Computed values

## CIn (space group Fm-3m, No. 225), at the lattice parameters of InN
SevenNet-l3i5 (machine-learned potential) results
longitudinal speed of sound in a polycrystal: 5.688 km/s
transverse speed of sound in a polycrystal: 2.280 km/s
elastic Debye temperature: 326.4 K